DFT results

Within LAK on r2SCAN geometries, a Ga atom (neighbours O at 1.85, 1.90, 1.98 and 2.24 Å; nearest metal Ga at 3.00 Å; 1.95 Å from the defect) with the most spin in its sphere at an O vacancy (charge +1; the missing O was bonded to 3 Ga; nearest metals Ga at 1.7 Å, Ga at 2.0 Å, Ga at 2.3 Å, Ga at 3.3 Å and Ga at 3.3 Å) in amorphous Ga2O3 (remark: not checked against measurements; a learned potential made the glass; the isotropic part lacks core polarization; this form is never the stable one in HSE06) is found to have a ⁶⁹Ga isotropic hyperfine coupling constant of 1573 MHz, a smallest-magnitude principal component of the ⁶⁹Ga HFC tensor of 1509 MHz, a ⁶⁹Ga hyperfine principal value (intermediate in magnitude) of 1512 MHz and a principal ⁶⁹Ga hyperfine coupling constant of largest magnitude of 1699 MHz.

The recoil ejection of SiF from the surface of α-cristobalite SiO₂(101) surface with 4.9 F atoms per nm² (whole SiF group kicked along the outward surface normal, 3 Si–O bonds to the surface, group's Si atom 1.45 Å below the topmost atom, 1.63 nm² cell, 0 K) was studied in RPBE on r2SCAN geometries (remark: not checked against measurements), where its frozen-geometry removal energy E_rem of neutral SiF equals 14.74 eV.

The reaction Si-O + H2O → Si-OH + H-O of one molecule with one Si-O bond in Si₂₈B₆P₄O₇₅ glass (a borophosphosilicate with Si, B and P in the atomic proportions 14:3:2) (at one 1.65 Å bond picked for a low product, with the attacked Si bonded to 4 O, and the leaving O to 1 P and 1 Si at an angle of 137° to the bond, with the molecule beside it, before it reacts) was studied in r2SCAN+rVV10 (remark: the glass is a bond-switching model), where its distance between the attacked Si and the leaving O equals 1.65 Å, its distance of the molecule's oxygen atom from the attacked silicon atom equals 4.52 Å, its separation between the incoming molecule's O and the transferred H equals 0.97 Å and its distance between the leaving O and the transferred H equals 3.21 Å.

β-Ga₂O₃ (C2/m) with substitutional F_O at a concentration of 1.6×10²¹ cm⁻³ (2.78% of O sites) (neutral dopant in a periodic supercell, site coordinated by 3 Ga (1 tetrahedral), undoped r2SCAN lattice parameters, Cs site symmetry, without SOC) was studied in HSE06 on r2SCAN geometries (remark: this method missed its lab check; another form is close in energy, and other methods may prefer it), where its computed doping-induced band gap change between the host-like band edges equals -0.240 eV.

Within non-spin-polarized r2SCAN+rVV10//rev-vdW-DF2, the reaction AlH2(N(CH3)3)* → AlH(N(CH3)3)* + H* on Al3Ta(110) (remark: the same calculation in rev-vdW-DF2 missed its lab check; these minima needn't be the lowest) is found to have an intrinsic forward barrier from the minimum immediately before the transition state of 0.505 eV and an intrinsic reverse barrier from the local minimum adjoining the transition state on the product side of 0.020 eV.

Within DD-r2SCAN, a N vacancy defect in Al1 N1 (overall spin moment 0 μB when the defect charge is +3, 1 μB when it is +2) is found to have a charge-state transition level (+3/+2) referenced to the VBM of 1.29 eV and a charge-state transition level (+3/+2) under the CBM of 5.36 eV.

Within RPBE + dilute-defect thermodynamics with r2SCAN vibrations, a Co vacancy defect in cubic Co1 Si2 [Fm3̄m] (remark: the same calculation in r2SCAN missed its lab check on diffusion in compounds; the vibrations may not be converged with the k-points) is found to have a log10 of the equilibrium defect concentration per lattice site at 400 °C in the stoichiometric crystal of -6.5, a base-10 logarithm of the equilibrium number of defects per lattice site at 400 °C in off-stoichiometric material with 0.2 at.% excess cobalt of -10.3 and a base-10 logarithm of the equilibrium number of defects per lattice site at 400 °C in off-stoichiometric material with 0.2 at.% excess silicon of -3.8.

An O atom (bonded to 2 Ga and 1 Zn; 2.85 Å from the defect) at interstitial H (charge -1; as H on metal; nearest metals Ga at 1.9 Å, In at 1.9 Å, Ga at 3.2 Å, Ga at 3.2 Å and Ga at 3.4 Å) in amorphous-phase InGaZnO₄ was studied in LAK on r2SCAN geometries (remark: such values missed their lab check; a learned potential made the glass; usually not the lowest form at this charge; includes a lasting rearrangement of the glass), where its ¹⁷O quadrupolar coupling constant C_Q equals 4.24 MHz.

CH₂NH(a) → CH₂(a) + NH(a) at the Si-terminated NbSi₂(101̄2) surface was studied in optB88-vdW//rev-vdW-DF2 (remark: the same calculation in rev-vdW-DF2 missed its lab check; the surface itself rearranges), where its reaction barrier measured from the adsorbed reactant equals 0.84 eV and its apparent activation barrier, referenced to the gas-phase reactant equals -1.03 eV.

the aqueous equilibrium [HfCl(H2O)7]³⁺ + Cl⁻ ⇌ [HfCl2(H2O)5]²⁺ + 2 H2O was studied in ωB97M-V/SMD//B3LYP-D4 with no outer waters (remark: this method missed its lab check; the method's mean absolute error on like measurements is 8.1 log units), where its binding constant expressed as log10 K at 25 °C equals 8.0 and its standard reaction free energy ΔG° at 25 °C equals -45.8 kJ mol⁻¹.

Within RPBE//r2SCAN+rVV10, the reaction Mg(C5H5)2(g) → MgC5H5* + C5H5* (dissociative adsorption; MgC5H5 goes to the N atom and C5H5 to the In atom) at two bonded surface atoms (bare In and bare N) on clean InN(112̄0) surface (1.40 nm² supercell) (remark: not checked against measurements) is found to have a reaction energy for the lowest-energy site found, from separated reactants to product of 0.19 eV.

IrI3 [Fddd] was studied in rev-vdW-DF2, where its maximum phonon frequency without non-analytical term correction (NAC) equals 177 cm-1, its zero-point energy equals 0.021 eV/atom and its vibrational contribution to the molar entropy at 298 K, per mole of formula units equals 178.0 J/(mol K).

Within transition-state theory on optB88-vdW//r2SCAN+rVV10, the reaction Mo(PhEt)2 → C16H19Mo* + H* (by C-H scission, on the surface's metal atoms; Mo(PhEt)2 = bis(ethylbenzene)molybdenum) at a full inhibitor layer of butanethiol (bound by BuSH → C4H9S* + ½ H2; 5.6 per nm²) on bare TiN(100) (1.78 nm² cell, gas at 10 Pa) (remark: not checked against measurements; a structure isn't fully relaxed; from a constrained structure, not a true saddle; the inhibitors move aside, over an unknown barrier; the reference layer relaxed to a lower form; with estimated vibrations) is found to have a log10 of the reaction probability per surface collision at 250 °C of -41.5.

Br(ads) as an atomic adsorbate on Si-terminated TaSi₂(101̄2) was studied in rev-vdW-DF2 (remark: this method missed its lab check), where its adsorption energy E_ads (negative = bound) equals -3.16 eV and its formation energy relative to HBr(g) and H₂(g) equals -1.48 eV.

interstitial Cl in amorphous Ga-Zn-O with an Ga/Zn atomic ratio of 1/2 (for EF at the CB minimum and ½Cl₂ as the reservoir, at the position where Cl settles at charge -1 as chloride, with bond distances to Zn of 2.34, 2.39 and 2.55 Å) was studied in DD-PBE0 (remark: a learned potential made the glass; not checked against measurements; one site in one model), where its ΔEf (charge -1) equals -1.86 eV.

An Al atom (bonded to 3 N, and to N of the surface) of intact adsorbed Al(NMe2)3 on (0001)-oriented β-Si₃N₄ with surface concentrations of 6.0 × 10¹⁴ NH₂/cm² and 6.0 × 10¹⁴ NH/cm² (at a coverage of 0.67/nm²) was studied in PBEsol ΔSCF on r2SCAN+rVV10 geometries (remark: not checked against measurements), where its core-level Al 2p3/2 binding-energy shift (relative to Al bonded to 3 N in gaseous Al(NMe2)3) equals -2.07 eV.

Within r2SCAN+rVV10, the reaction AlMe2(OiPr) → AlMe(OiPr)* + Me* (AlMe2(OiPr) = isopropoxodimethylaluminium) at a full inhibitor layer of acetic acid (bound by AcOH → C2H3O2* + ½ H2; 6.7 per nm²), less one molecule per cell, on bare Cu(111) (1.48 nm² cell) (remark: an unconfirmed saddle; the inhibitors move aside, over an unknown barrier) is found to have a d(Al–C) of the reacting pair at the TS of 2.11 Å, a d(Al–Cu) of the reacting pair at the TS of 2.80 Å and a d(C–Cu) of the reacting pair at the TS of 2.59 Å.

Within r2SCAN+rVV10//rev-vdW-DF2, the hexagonal MoSi₂(101̄1) surface reaction Si₂H₆(ad) + I(ad) → SiH₃SiH₂(ad) + HI(ad) (Si termination) (remark: the same calculation in rev-vdW-DF2 missed its lab check; the surface itself rearranges) is found to have a barrier height from the separately adsorbed reactants of 1.49 eV.

δ′-Ti2N [I41/amd] (r2SCAN structure) was studied in LAK + Boltzmann transport with a constant mean free path (remark: not checked against measurements), where its relative resistivity change in a transverse magnetic field (orbital effect, averaged over three axes, B times mean free path of 100 T nm) equals 1.8 %, its relative resistivity change in a transverse magnetic field (orbital effect, averaged over three axes, B times mean free path of 1000 T nm) equals 42 %, its orbital Δρ/ρ (B ∥ I, three-axis average, Bℓ = 100 T nm) equals 0.72 % and its orbital Δρ/ρ (B ∥ I, three-axis average, Bℓ = 1000 T nm) equals 14 %.

Within r2SCAN, B on the Si site next to interstitial C in 4H-SiC [P6₃mc] (4H polytype, charge -1, Cs symmetry, atom: the defect's C, with 1 B and 2 C as neighbours) is found to have an on-site force constant along the stiffest axis (all other atoms fixed) of 44.4 eV/Å², a second-largest eigenvalue of the single-atom Hessian (all other atoms frozen) of 18.9 eV/Å² and a lowest eigenvalue of the single-atom Hessian (all other atoms frozen) of 14.4 eV/Å².

Within PBE0-D3(BJ)/SMD//B3LYP-D4 with no outer waters, the aqueous conversion of [PbCl2(H2O)] (trigonal pyramidal, singlet) to [PbCl2(H2O)2] (seesaw, singlet) (liquid water as the balancing species) (remark: not checked against measurements) is found to have a standard free energy change ΔG° at 25 °C of 3.0 kJ mol⁻¹.

Within r2SCAN with a full core hole, an O atom (of a hydroxyl; neighbours Ga at 1.99 Å (which has 5 O), Zn at 2.01 Å (4 O), Zn at 2.18 Å (5 O); H at 0.979 Å; 0.98 Å from the defect) at interstitial H (charge +1; as a hydroxyl; nearest metals Zn at 2.4 Å, Ga at 2.5 Å, Zn at 2.7 Å, Zn at 2.7 Å and Zn at 2.7 Å) in amorphous phase of In-Ga-Zn-O with 1:1:4 cation stoichiometry (remark: such values missed their lab check; a learned potential made the glass; includes a lasting rearrangement of the glass) is found to have a change in oxygen K-edge X-ray absorption onset energy from that of the same atom without the defect of 1.56 eV and an O K-edge NEXAFS centroid shift referenced to the same atom without the defect of 1.12 eV.

Within LDA, polar orthorhombic (Pca21) ZrO2 with Ca on 3.12% of the cation sites and Ta on 6.25% of the cation sites (stress-free, one quasi-random Zr29Ta2CaO64 cell, uniform polarization reversal with the polar and spacer layers swapping roles) (remark: not checked against measurements) is found to have a ΔE(reversed − initial), same dopant site occupancy of 0.3 meV per formula unit and a Ps along c (ΔP/2) of 56.6 μC cm⁻².

Within rev-vdW-DF2, an ordered monolayer of the sulfonic acid C18H38O3S (R-SO3H → RSO3* + ½ H2, R = octadecyl) on unmodified molybdenum (110) (packing density 4.09 molecules/nm², 2 per supercell) is found to have a count of tail torsion angles in the gauche state of 0 per cell, a mean molecule–substrate bond count of 3 per molecule and an average distance from the adsorbate's O to the surface Mo atoms it is bonded to of 2.26 Å.